Calculated properties

gaseous GaMe2Ph (name: dimethyl(phenyl)gallium) was studied in G0W0@ωB97X-D3(BJ)//ωB97X-D3(BJ) (remark: not checked against measurements), where its BE of occupied level 2 (levels counted from the highest, degeneracies grouped) equals 9.6 eV, its BE of occupied level 3 (levels counted from the highest, degeneracies grouped) equals 9.9 eV, its BE of occupied level 4 (levels counted from the highest, degeneracies grouped) equals 12.0 eV, its BE of occupied level 5 (levels counted from the highest, degeneracies grouped) equals 12.4 eV, its BE of occupied level 6 (levels counted from the highest, degeneracies grouped) equals 12.8 eV and its BE of occupied level 7 (levels counted from the highest, degeneracies grouped) equals 13.8 eV.

polar orthorhombic (Pca21) ZrO₂ with La on 6.25% of the cation sites and Ta on 6.25% of the cation sites ((001) film at -2% biaxial strain, one quasi-random Zr28La2Ta2O64 cell, uniform polarization reversal with oxygen crossing the cation planes, through Pbcm) was studied in r2SCAN (remark: the same calculation in r2SCAN+rVV10 missed its lab check; real films switch at far lower fields), where its Ec,int from the path's maximum slope, forward direction equals 13.8 MV/cm and its intrinsic switching field from the maximum slope of the energy path, backward equals 12.8 MV/cm.

Within HSE06, iron substituting for gallium neighboring cadmium substituting for gallium in alpha-GaN (charge 0, spin 2, about C1 symmetry, nucleus: Ga with 4 N at 1.93 to 1.95 Å, 3.23 Å from the atom with the most spin) is found to have an e²qQ/h for ⁶⁹Ga of 11.1 MHz, a quadrupolar asymmetry parameter ηQ of 0.62, an atomic spin population (Voronoi partitioning) of 0.016 electrons, a Ns↑ − Ns↓ in the atom's PAW sphere of 0.005 electrons and a Np↑ − Np↓ in the atom's PAW sphere of 0.013 electrons.

substitutional lanthanum on an tantalum site in a-Ta₃₉Al₁₄N₄₇ (mean over sites) was studied in RPBE on r2SCAN geometries (remark: not checked against measurements; a learned potential made the glass), where its formation energy of the substitutional atom, bulk La and Ta references equals 0.78 eV.

An O atom (bonded to 2 In and 1 Ga; 3.85 Å from the defect) at two interstitial H from a split H2 (charge 0; as one H on metal and a hydroxyl; the metals nearest to either H are Zn at 1.9 Å, In at 1.9 Å, Ga at 2.4 Å, In at 2.5 Å and Zn at 3.2 Å) in low-density non-crystalline InGaZnO₄ (mass density 4.75 g/cm³) was studied in r2SCAN (remark: not checked against measurements; a learned potential made the glass; with the core hole its sign may differ), where its initial-state contribution to the O 1s binding energy shift from the average over O atoms in the defect-free film equals 0.14 eV and its initial-state O 1s core-level shift (CLS) from the same atom's binding energy in the pristine structure equals 0.28 eV.

CH_Se in free-standing monolayer 1T-SnSe₂ was studied in rev-vdW-DF2 (remark: such values missed their lab check), where its double donor level (2+/+) above Ev equals -0.59 eV, its double donor level (2+/+) below Ec equals 1.30 eV, its (+2/+1) charge transition level relative to the vacuum level equals -6.77 eV, its transition level (+/-) above Ev equals 0.43 eV, its transition level (+/-) below Ec equals 0.29 eV and its (+1/-1) charge transition level relative to the vacuum level equals -5.75 eV.

bond scission in (CH₃)₂NNH₂* to give N(CH₃)₂* and NH₂* on Ru(0001) with a pre-existing PF₃ adlayer of density 2.9 nm⁻² (1.02 nm² cell) was studied in harmonic transition-state theory on r2SCAN+rVV10//rev-vdW-DF2 (remark: the same calculation in rev-vdW-DF2 missed its lab check on clean surfaces' barriers; may be too fast, as any rise to the separated fragments isn't counted), where its log10 k_fwd (s⁻¹) at 200 °C equals 8.2, its log10 k_fwd (s⁻¹) at 300 °C equals 9.1 and its log10 k_fwd (s⁻¹) at 400 °C equals 9.7.

Silver substituting for titanium in rutile (TiO₂) (charge -3, atom: Ti with 6 O at 1.85 to 2.02 Å, 2.9 Å from the defect) was studied in PBEsol ΔSCF on r2SCAN geometries (remark: such values missed their lab check, which had only other elements; less sure, as charge may have moved towards the hole), where its Ti 2p BE shift vs. pristine crystal equals -0.48 eV.

gas-phase abstraction from Ga(C₂H₅)₃ by NH₂ to form Ga(C₂H₄)(C₂H₅)₂ and NH₃ was studied in ωB97X-D3(BJ), where its reacting C-H bond length in reactant 1 equals 1.10 Å, its Mayer bond index for the C-H bond that reacts in the first reactant equals 0.97, its Hirshfeld stockholder charge of the first reactant's gallium atom equals 0.50 e and its Hirshfeld (stockholder) charge on the carbon atom at the site of reaction in the first reactant equals -0.13 e.

Within ωB97M-V//r2SCAN+rVV10, the reaction Ga(NMe2)* + F* + HNMe2(g) → Ga(NMe2)2* + HF(g) at a top Ga atom (originally bonded to 6 F) on six-coordinated surface site of GaF₃(01-12) (2.01 nm² cell) (remark: not checked against measurements; a state may be metastable) is found to have a reaction energy of the ligand's uptake of 0.35 eV.

Within r2SCAN, ZnO (wurtzite), Ca content 50% of cation sites (stress-free, one quasi-random Zn24Ca24O48 cell, single domain) (remark: the same calculation in r2SCAN+rVV10 missed its lab check; uncertain, as one strain is very soft) is found to have a piezoelectric strain coefficient d33 of 65.8 pm/V, a piezoelectric strain coefficient d31 of -23.4 pm/V and a piezoelectric strain coefficient d15 of -4.7 pm/V.

Within a mean-field microkinetic model on rev-vdW-DF2 (worse than guessing on published processes), thermal ALD cycle Ir(CH₂CHCH₂)(CO)₃/purge/O₃/purge/H₂/purge for Ir growth on Ir(100) (doses: 10 Pa for 2 s then 100 Pa for 10 s then 100 Pa for 10 s, with 5 s purges) (remark: this model missed its lab check; the precursor already loosens a ligand as it lands; the model has no sink for the precursor's carbon, so any that stays limits growth; the precursor may go on decomposing, so the real window may end far lower; the film may be impure; the window has gaps) is found to have a minimum ALD-window substrate temperature (50–400 °C scanned) of 50 °C.

The reaction W-O + H2 → W-H + H-O of one molecule with one W-O bond in amorphous WO3 (at one 1.7 Å bond picked for a low product, with the attacked W bonded to 4 O, and the leaving O to 1 W) was studied in r2SCAN+rVV10 (remark: not checked against measurements; a learned potential made the glass; its cells are open ones, with large voids; the search is unsure in glasses with a metal), where its E(pre-reaction complex) − E(empty glass) − E(free molecule) equals -0.10 eV.

an isolated Ag atom on Cl–Si(111) with one Cl bonded to every outermost Si atom was studied in HSE06+D3(BJ)//r2SCAN+rVV10 (remark: the same calculation in r2SCAN+rVV10 missed its lab check on metal adatoms; the program warned about an electronic state), where its adsorption energy referenced to the isolated gas-phase atom (negative if bound) equals -0.980 eV.

An O atom (bonded to 1 In, 1 Ga and 2 Zn; to 1 Ga and 2 Zn without the defect; 2.64 Å from the defect) at two interstitial H from a split H2 (charge 0; as one H on metal and a hydroxyl; the metals nearest to either H are Zn at 1.7 Å, Zn at 1.8 Å, Zn at 2.2 Å, In at 2.6 Å and In at 2.8 Å) in amorphous In-Ga-Zn oxide (In:Ga:Zn = 2:1:3) was studied in r2SCAN (remark: not checked against measurements; a learned potential made the glass; with the core hole its sign may differ), where its initial-state contribution to the O 1s binding energy shift from the average over O atoms in the defect-free film equals -0.01 eV and its initial-state O 1s core-level shift (CLS) from the same atom's binding energy in the pristine structure equals -0.18 eV.

gaseous HfCp2F2 (name: bis(cyclopentadienyl)difluorohafnium) was studied in binary-encounter-Bethe (BEB) theory on G0W0 levels//ωB97X-D3(BJ) (remark: not checked against measurements), where its total electron impact ionisation cross-section at 10 eV equals 0.420 Å², its total electron impact ionisation cross-section at 12 eV equals 1.64 Å², its total electron impact ionisation cross-section at 15 eV equals 4.20 Å², its total electron impact ionisation cross-section at 20 eV equals 10.2 Å², its total electron impact ionisation cross-section at 30 eV equals 19.4 Å² and its total electron impact ionisation cross-section at 50 eV equals 27.2 Å².

Within PBEsol on HSE06 geometries, Ca on Al's site next to Zn on Al's site in wurtzite AlN (P63mc) (charge +1, spin 3/2, about Cs symmetry, nucleus: Al with 4 N at 1.86 to 1.90 Å, 1.9 Å from the atom with the most spin, mean of 2 alike, the lower in isotropic coupling's size of 2 such) (remark: a state with opposed spins is lower; the ground state is unsure) is found to have an aluminum-27 nuclear quadrupole coupling eQV_zz/h of 4.91 MHz and an atomic spin population (Voronoi partitioning) of -0.001 electrons.

An oxygen interstitial defect in HfB₂ (#191) (most stable site, O next to 1 B, O taken from H2O with release of H2) was studied in r2SCAN+rVV10 on rescaled r2SCAN geometries (remark: not checked against measurements), where its heat of solution without zero-point correction equals 4.26 eV and its solution energy E_sol with r²SCAN ZPE equals 4.09 eV.

Within PBEsol, the solute Pb on the (110) surface of Mo (Im-3m) (unreconstructed, with the step along [1-11], on the vicinal (5 4 -1) surface with terraces 11.5 Å wide, one Pb per 8.1 Å of step, with Pb as an adatom on the terrace) (remark: converged only to about 0.04 eV) is found to have a change in work function (Φ − Φ_clean) of -0.09 eV.

Within r2SCAN+rVV10, a slab model of the orthorhombic Pbcn HfO₂ (100) surface (free-standing, 6 cation layers) (indexed on a 4.9 × 5.7 × 5.2 Å cell, at -1.5% biaxial strain, bare) (remark: not checked against measurements; it may have no barrier to the lower form; only metastable) is found to have a surface stress fxx (x along the 5.13 Å cell edge, tensile > 0) of -3.16 N/m, a diagonal component of the surface stress tensor perpendicular to the 5.13 Å lattice vector (tension taken as positive) of 0.12 N/m and a magnitude of the surface stress fxy (x along the 5.13 Å cell edge) of 0.00 N/m.

Nb on Al's site in InAlP2 (P-4m2) (in the growth that favours it most, with chemical potentials relative to the elements of -1.45 eV for Nb and -0.74 eV for Al) was studied in r2SCAN with HSE06 band edges (remark: not checked against measurements), where its formation energy (charge +2, Fermi level at VBM) equals 1.28 eV, its formation energy (charge +1, Fermi level at VBM) equals 1.62 eV, its formation energy (charge 0, Fermi level at VBM) equals 2.50 eV, its formation energy (charge -1, Fermi level at VBM) equals 4.64 eV and its defect formation energy E^f for a mid-gap Fermi level equals 2.50 eV.

The etch step (*O)Si(OH)3 + H2O(g) → *OH + Si(OH)4(g) (H2O breaking the last Si-O back bond; once the site has reacted with 2 H2O) on SiO₂ (amorphous, free surface OH: 1.4 nm⁻²) (at the Si that starts bonded to O at 1.62, O at 1.63, O at 1.63 and O at 1.64 Å, whose 1.64 Å bond breaks, 1.45 nm² cell) was studied in r2SCAN+rVV10 (remark: one patch of a glass that a learned potential made; one site of one small amorphous model; the surface is metastable, as it has a lower form), where its slab valence band maximum (VBM) including surface states, relative to vacuum, before reaction equals -8.07 eV, its LUMO level of the slab before the etch step (E_vac = 0) equals -2.15 eV and its μ⊥(TS) − μ⊥(initial surface) per cell, positive toward the vacuum equals 0.04 e Å.

Within harmonic transition-state theory on optB88-vdW//rev-vdW-DF2, the reaction Ni(dmap)2* → Ni(CH3N(CH3)CH2C(CH3)O)(dmap)* + H* on Al/Ni-terminated NiAl(110) precovered with 1.8 CH3CH(CH2)CH3 per nm² (1.64 nm² cell, dmap: 1-dimethylamino-2-propoxide) (remark: the same calculation in rev-vdW-DF2 missed its lab check on clean surfaces' barriers; the barrier may be far too high, as the path may not begin at the reactant's lowest pose; any barrier to entering the layer is left out; may be too fast, as any rise to the separated fragments isn't counted) is found to have a log10 of the reactive sticking coefficient at 300 °C, neglecting site blocking by the layer of 0.0.

Within HSE06-D3(BJ)//r2SCAN+rVV10, the ligand transfer F* + HCl → Cl* + HF, which hands Cl to a top Pb atom (originally bonded to 7 F) on β-PbF2(111) (1.35 nm² cell) (remark: r2SCAN+rVV10 missed its lab check on barriers; a higher saddle may lie on the way; may include a rearrangement of the surface; no saddle was found; other bonds change too) is found to have an ETS − EIS of 0.64 eV.